First-principles data

formula, space group, system, functional, calculated E_gap [eV], measured
BaSrZn4, No. 191, constrained to the BaSrAu4 lattice, HSE12, 0.00, -
Mg3HfZr2Ir3In3, No. 44, -, B3PW91, 1.60, -
LiFeCl4, Cmmm, -, HSE06 hybrid DFT, 2.76, -
Ru2Co3, No. 12, -, HSE06 hybrid DFT, 0.00, -
CsAuSe3, No. 15, [001]–[010] shear strain: +2.4%, HSE06 hybrid DFT, 1.51, -
Ba4Zn4SiGePb2, No. 44, -, HSE06 hybrid DFT, 0.00, -
BaZrCu, No. 129, -, HSE06 hybrid DFT, 0.00, -
wurtzite gallium arsenide, No. 186, -1% (11-20) biaxial strain, HSE06 hybrid DFT, 1.38, GaAs (phase not stated): band gap = 1.43 eV (low-temperature grown)
YScAl2N4, No. 12, "(010) biaxial strain, ε∥ = +2.4%, ε⊥ = 0", HSE06 hybrid DFT, 1.97, -
TaNbW2C2, No. 156, -, HSE06 hybrid DFT, 0.00, -
ZnZrF6 (zinc hexafluorozirconate), No. 148, "ε_[0001] = +1.6%, uniaxial", ωB97X, 13.59, -
Bi2S2BrI, Pmm2, -, r2SCAN+D3(BJ), 1.64, -